DFT results

PBEsol ΔSCF on r2SCAN+rVV10 geometries gives a C atom (in C6H18N3Zr; bonded to 3 H and N; one of 6 alike) of the adsorbed product of the step O-H* + Zr(NMe2)4 → O-Zr(NMe2)3* + HNMe2 on am-HfO2 with a surface OH concentration of 6.7 per nm² (surface concentration Γ = 0.84 nm⁻²) (remark: not checked against measurements; one small patch, and a learned potential made the glass; the product may have lower forms) a C 1s XPS binding-energy shift referenced to the 8-atom mean for C bonded to 3 H and N in gaseous Zr[N(CH3)2]4 of -1.29 eV.

rev-vdW-DF2 predicts that the band of the rock of NH2 bonded to two Mo (one mode per cell) at the reacting site before the step NH2* → NH* + H* (earlier: NH2 is adsorbed alone) on bare Mo(110) (1.1 nm² cell) (remark: not checked against measurements) has an IR band intensity per simulation cell (electric field along the surface normal) of 0.0 km/mol.

PBEsol gives the band of the antisymmetric Hf-N stretch of N bonded to two C and Hf (mixed with the rock of CH3 bonded to N; symmetric N-C stretch of CH3 bonded to N; one mode per cell) at the reacting site after the step O-H* + Hf(NMe2)4 → O-Hf(NMe2)3* + HNMe2 on Ge(100)-(2×1), with one OH and one H on each dimer, and every OH on the same side of the row (1.3 nm² cell) (remark: not checked against measurements; another conformer than in r2SCAN+rVV10; the product may have lower forms; rough, from few k-points) an IR intensity per cell summed over both in-plane directions of 71 km/mol.

transition-state theory on rev-vdW-DF2//r2SCAN+rVV10 predicts that the reaction O-B(OiPr)2* + H2O → O-B(OH)(OiPr)* + iPrOH (co-reactant's ligand exchange; following O-H* + B(OiPr)3 → O-B(OiPr)2* + iPrOH; the grafted B is bonded to one O of the surface) on α-cristobalite SiO2(101) surface with 4.9 single silanol groups/nm² (computational cell spanning 1.63 nm^2) (remark: r2SCAN+rVV10 missed its lab check on barriers; the products lie above the transition state) has a log10 of the number of barrier crossings per second per free site from the gas at 1 Torr and 100 °C of -0.1, a log10 of the number of barrier crossings per second per free site from the gas at 1 Torr and 200 °C of 0.0, a log10 of the number of barrier crossings per second per free site from the gas at 1 Torr and 300 °C of 0.0, a log10 of the number of barrier crossings per second per free site from the gas at 1 Torr and 400 °C of 0.1, a log10 of the first-order rate constant in s⁻¹ for barrier crossing from the adsorbed state at 100 °C of 4.1 and a log10 of the first-order rate constant in s⁻¹ for barrier crossing from the adsorbed state at 200 °C of 5.6.